[DFT (LDA)] CaO:Be (rock salt, 1 Be_Ca in 16 f.u.), stress-free, space group R3m, pseudocubic axes a ≤ b ≤ c (remark: not checked against measurements; includes local shifts around the defects): average polar displacement of Ca along a = 0.030 Å, b component of the average Ca polar displacement = 0.030 Å, average polar displacement of Ca along c = 0.030 Å, P_ionic from formal oxidation states = 14.0 μC/cm2
[r2SCAN with a full core hole] a-In–Ga–Zn–O with cation ratio In:Ga:Zn = 1:3:6, O atom (of those within 4 Å) whose 1s level changes most at an O vacancy (charge 0) (remark: such values missed their lab check; a learned potential made the glass; some sites may ionize in a larger cell; some sites include a lasting rearrangement of the glass): site-averaged O K-edge XANES onset energy (33 sites, 0.25 Mb cross-section criterion, 1 eV broadening, energy scale aligned with the measured ZnO peak) = 531.91 eV, O K-edge XANES onset energy (minimum across 33 sites, 0.25 Mb cross-section criterion, 1 eV broadening, energy scale aligned with the measured ZnO peak) = 530.66 eV, photon energy at which the O K-edge absorption cross-section rises to 0.25 Mb (highest of 33 sites, 1 eV broadening, calibrated on the experimental ZnO peak) = 532.98 eV, standard deviation (1σ) of the O K-edge absorption onset over 33 sites = 0.53 eV, mean O K-edge onset energy of the 3 sites coordinated by 1 Ga and 2 Zn (at a cross section of 0.25 Mb, 1 eV broadening, aligned to the experimental ZnO peak) = 532.09 eV
[DFT (r2SCAN)] amorphous In-Ga oxide (In:Ga = 1:2), O atom (bonded to 1 In and 2 Ga; 3.73 Å from the defect) at an O vacancy holding two H (charge +2; as one H on metal and a hydroxyl; the missing O was bonded to 3 Ga; nearest metals Ga at 2.0 Å, Ga at 2.1 Å, Ga at 2.3 Å, Ga at 2.8 Å and Ga at 3.1 Å) (remark: not checked against measurements; a learned potential made the glass; without the cell's charged background, about 0.2 eV higher per unit of positive charge; with the core hole its sign may differ): O 1s binding energy shift without final-state effects, relative to the O average in the defect-free film = 0.19 eV, initial-state chemical shift of the O 1s XPS binding energy from the same atom's defect-free value = -0.03 eV
[DLPNO-CCSD(T)/CBS//B3LYP-D4 plus ωB97M-V/SMD solvation] Si-Si bond cleavage in SiH(SiH3)2-SiH3 (a cluster model of silicon) by OH⁻ in aqueous solution, no further explicit waters, etchant at 1 mol/L, associative path (remark: this method missed its lab check; with so few waters the separated reactants lie too high, so the etchant seems too reactive): free energy of the pre-reaction complex with respect to the isolated reactants at 25 °C = 18.3 kJ mol⁻¹, ΔG‡(TS1) vs. separated reactants (Si–O formation, 25 °C) = 35.1 kJ mol⁻¹, G_rel of the 1st intermediate (adduct, T = 25 °C, referenced to separated reactants) = -10.2 kJ mol⁻¹, Gibbs free energy of TS2 (Si–Si bond cleavage) relative to the separated reactants at 25 °C = 14.9 kJ mol⁻¹, Gibbs free energy of the second intermediate (bond cleaved, new group on the central atom) relative to the separated reactants at 25 °C = -3.2 kJ mol⁻¹, Gibbs free energy change at 25 °C from the isolated reactants to the third transition state (transfer of hydrogen) = 4.7 kJ mol⁻¹
[rev-vdW-DF2] adsorbed CH3CH(CH3)CH3 → adsorbed CH3CH(CH2)CH3 + adsorbed H on θ-CuAl2(101) with Al/Cu termination (remark: not checked against measurements): reaction energy for separately adsorbed reactants and products = 0.22 eV
[CCSD(T)//PBE0-D3(BJ)] gas-phase reaction CuI → Cu + I (remark: the program warned about an electronic state): bond strength as the dissociation enthalpy at T = 298 K = 273.4 kJ mol⁻¹
[rev-vdW-DF2 on r2SCAN+rVV10 geometries] single Cs atom on S-deficient freestanding monolayer 1H-WS2, two neighbouring S atoms removed from the top surface (remark: the same calculation in r2SCAN+rVV10 missed its lab check): binding energy at the most stable site, relative to the free atom (positive = bound) = 2.66 eV, energy of the transition state for crossing the sheet, with the free atom as zero = 10.36 eV, energy of the most strongly bound site measured from the adatom state on the pristine sheet = -1.28 eV, ΔETS for passing through the sheet (ref. adatom on pristine sheet) = 11.74 eV
[hybrid DFT (HSE06)] baddeleyite-type HfO2, nearest-neighbor W_{Hf}–Lu_{Hf} pair, charge -1, spin 1, about C1 symmetry, nucleus: Hf with 7 O at 2.00 to 2.28 Å, 3.39 Å from the atom with the most spin (remark: hardly checked against measurements for such a metal; the isotropic part lacks core polarization): A_iso(¹⁷⁷Hf) = 4.15 MHz, dipolar ¹⁷⁷Hf hyperfine coupling constant T (A∥ = a_iso + 2T) = 0.40 MHz
[r2SCAN + harmonic transition-state theory] ZrSi2 in Cmcm, S migration by the interstitial mechanism, at rest S takes a site of Si and pushes that atom out, in the fastest direction, along [100] (remark: not checked against measurements; one saddle of the network is mostly a move of host atoms, with an assumed prefactor; most of the impurity would be trapped at vacancies, so a measured diffusivity would be lower): base-10 logarithm of the diffusivity D (m²/s) at 100 °C = -21.5, base-10 logarithm of the diffusivity D (m²/s) at 400 °C = -15.0, base-10 logarithm of the diffusivity D (m²/s) at 800 °C = -12.0, diffusion activation energy Q (from the slope of the Arrhenius plot at 400 °C) = 1.07 eV, log₁₀[D₀/(m² s⁻¹)] at 400 °C = -7.0
[r2SCAN+rVV10 on r2SCAN geometries] added Co atom in a-TiSi2O6, charge +1, Fermi level at mid-gap, mean over cells' lowest sites (remark: not checked against measurements; a learned potential made the glass; charge or spin leaves the guest in some cells; the glass settled further in some cells): solution energy relative to bulk Co = 0.52 eV, formation energy with μ_Co set to the energy of an isolated Co atom = -4.37 eV
[DD-PBE0 on HSE06 geometries] Ge, nearest-neighbor Si_{Ge}–S_{Ge} pair, at the measured lattice, charge +1, spin 1/2, about Cs symmetry, nucleus: Ge with 4 Ge at 2.42 to 2.44 Å, 2.42 Å from the atom with the most spin (remark: the isotropic part lacks core polarization): isotropic hyperfine coupling A_iso of the ⁷³Ge nucleus = 1.36 MHz, b(⁷³Ge) (hyperfine tensor with A∥ = a + 2b) = -1.30 MHz
[HSE06 on r2SCAN+rVV10 geometries] wurtzite Al0.75Sc0.25N with 8.33% Mg and 8.33% Si on the cation sublattice, stress-free, one quasi-random Al28Sc12Si4Mg4N48 cell, lowest unconstrained path found for polarization reversal in 48 formula units (remark: not checked against measurements): ferroelectric switching barrier = 65.8 meV per formula unit
[DFT (r2SCAN)] MgO, nearest-neighbor Li_{Mg}–B_{Mg} pair, in its lowest form at each charge (remark: the supercell may bias an open shell's anisotropy; not checked against measurements): min. slope of formation energy vs. (001) biaxial tensile strain across orientational variants of the defect, q = -1, EF = VBM = -25 meV/%, (dE_f/dε_∥)_max over orientations, (001) biaxial strain, tension positive, q = -1, EF = E_VBM = 7 meV/%, strain sensitivity of the defect formation energy under [110] uniaxial tensile stress, signed minimum over orientations (q = -1, Fermi level at VBM) = -45 meV/%, formation energy change per unit tensile strain under [110] uniaxial stress, highest value over orientations, q = -1, EF at the valence band maximum = 43 meV/%
[r2SCAN with HSE06 band edges] HfSiO4 in I41/amd, Na_{Si}: most positive stable charge = 3 e, lowest stable charge state q = -3 e
[DFT (r2SCAN)] a-In–Ga–Zn–O with cation ratio In:Ga:Zn = 3:2:1, Ga atom (bonded to 5 O; 3.70 Å from the defect) at an O vacancy (charge 0; the missing O was bonded to 3 In and 1 Ga; nearest metals In at 1.9 Å, In at 2.1 Å, In at 2.4 Å, Ga at 2.4 Å and Ga at 3.7 Å) (remark: not checked against measurements; a learned potential made the glass; it may ionize in a larger cell; with the core hole its sign may differ): Ga 1s binding energy shift without final-state effects, relative to the Ga average in the defect-free film = -0.16 eV, initial-state chemical shift of the Ga 1s XPS binding energy from the same atom's defect-free value = -0.20 eV
[transition-state theory on ωB97M-V//r2SCAN+rVV10 with a CCSD(T) cluster correction] β-Si3N4(0001) with 6.0 NH2 and 6.0 NH per nm², etch step (*N)2(*NH)SiF + HF(g) + iPrOH(g) → (*N)2SiF2···*NH2 + CH3(CH(CH3)(OH))(g) (HF adding across the Si-N back bond (to *NH), with iPrOH as the proton's relay), 1.50 nm² cell (remark: r2SCAN+rVV10 missed its lab check on barriers; the products lie above the transition state): log10 of the rate constant (s⁻¹) from the adsorbed state at 25 °C = -10.9, log10 of the rate constant (s⁻¹) from the adsorbed state at 250 °C = -0.9, log10 of the rate constant (s⁻¹) from the adsorbed state at 600 °C = 4.4
[rev-vdW-DF2] loss of one Br atom from adsorbed SiBrCH3 to the surface, forming SiCH3* and Br*, on Si-terminated Mo5Si3(110) (remark: this method missed its lab check): forward activation barrier from the adsorbed reactant = 0.49 eV
[DD-PBE0 on HSE06 geometries] 4H-SiC, vanadium incorporated on the Si sublattice next to Cl incorporated on the C sublattice, 4H polytype, charge -1, spin 3/2, on the hexagonal site of C and the hexagonal site of Si, about Cs symmetry, nucleus: V with 3 C at 1.99 to 2.00 Å and 1 Cl at 2.34 Å, part of the defect and with the most spin (remark: not checked against measurements): vanadium-51 quadrupolar coupling CQ = 0.80 MHz
[r2SCAN+rVV10] an α-In2Se3-type monolayer of Ga2Se2Te (Se-Ga-Se-Ga-Te from the bottom), the polar form is the one with its fourfold metal below, in the reversed form with its fourfold metal above, on the polar form's lattice (remark: not checked against measurements; the gap closes away from the polar form, so it's sensitive to the k-mesh): ΔE relative to the polar phase = 22.90 meV per 5-atom cell
[PBEsol ΔSCF on r2SCAN+rVV10 geometries] hydroxylated α-Al2O3(0001), with 15.3 bridging OH per nm², C atom (in a molecule with no bond to the surface; bonded to 2 H and 2 C) of intact adsorbed (3-aminopropyl)triethoxysilane, coverage 0.73 per nm² (remark: not checked against measurements): core-level C 1s binding-energy shift (relative to C bonded to 2 H and 2 C in gaseous APTES) = -0.22 eV
[HISS] near-interface V_O at the 4H-SiC(1-100)/SiO2 interface, 1.3 Å into the amorphous SiO2 from interface 1, at a site bonded to 2 Si (remark: one site in one model; shallow levels aren't counted; its rebonding leaves an atom further out short of a bond): stable charge state q at EF = EV (4H-SiC) = 2 e, stable charge state at the CBM of 4H-SiC = 0.00 e
[DD-r2SCAN] ordered Hf0.5Zr0.5O2 in Pc, Rh_{Hf}, net spin 1 μB at charge -2 and 0 μB at charge -3, in a metastable form at charge -2 (remark: such values missed their lab check): luminescence band width at 0 K for capture of an electron by the defect with charge -2 = 0.52 eV
[transition-state theory on r2SCAN+rVV10 with PBEsol's prefactor] a single Ti adatom at a B step (with a triangular microfacet) of Pt(111) (remark: this method missed its lab check on barriers; the adatom is metastable, as it's lower once it enters or rearranges the surface; the slab's magnetism may be an artefact): Γ_hop per path on the terrace at 25 °C = 7.3e+08 s⁻¹, Γ_hop per path on the terrace at 100 °C = 4.1e+09 s⁻¹, Γ_hop per path on the terrace at 250 °C = 2.9e+10 s⁻¹, Γ_hop per path on the terrace at 400 °C = 8.7e+10 s⁻¹
[DD-PBE0 on HSE06 geometries] α-quartz SiO2 in P3221, Hf on Si's site next to Sn on Si's site, charge -1, spin 1/2, about C1 symmetry, nucleus: O with 2 Si at 1.61 to 1.62 Å, 3.14 Å from the atom with the most spin (remark: a lower, rearranged state exists): ¹⁷O Fermi contact term = -41.7 MHz, electron–nuclear dipolar coupling constant T for ¹⁷O (A∥ = A_iso + 2T) = -4.16 MHz, ¹⁷O CQ = -5.80 MHz, atomic spin population (Voronoi partitioning) = 0.066 electrons